DFT results

| formula | system | theory | remark | isotropic ⁷⁵As hyperfine coupling a [MHz] | axial ⁷⁵As hyperfine coupling b (A∥ = a + 2b) [MHz] |
|---|---|---|---|---|---|
| cubic GaAs | O–Te defect pair (O_As–Te_As), charge +1, spin 1/2, about C1 symmetry, nucleus: As with 4 Ga at 2.44 to 2.46 Å, 2.46 Å from the atom with the most spin | PBEsol on HSE06 geometries | this charge is never the stable one; the isotropic part lacks core polarization; in a test radical the isotropic part was over 25% off the all-electron value | 59.0 | 11.9 |